First-principles data

| crystal | space group | functional | result |
|---|---|---|---|
| La-Mg-Sn compound La₆Mg₅Sn | Cmmm | r2SCAN | mean Bader charge on lanthanum atoms 0.79 e; mean Bader charge on magnesium atoms -0.56 e; mean Bader charge on tin atoms -1.94 e |
| YMgSe2 | R3m | r2SCAN | 450 nm reflectance 20 %; 550 nm reflectance 30 %; 633 nm reflectance 29 %; 650 nm reflectance 29 % |
| Rh-Ir-Ga compound RhIrGa₄ | I4₁/amd | r2SCAN | plasma energy 7.01 eV; √⟨v_F²⟩ 8.17 ×10⁵ m/s; resistivity–mean free path product (ρλ) 9.02 ×10⁻¹⁶ Ω m²; smallest intraband plasma frequency 7.00 eV; Drude plasma energy (maximum over directions) 7.01 eV; resistivity scaling figure of merit ρλ for the best axis 9.00 ×10⁻¹⁶ Ω m² |
| zinc chromium protactinium oxide ZnCr₂PaO₈ | F222 | r2SCAN+U | atomic volume 12.5 Å3/atom |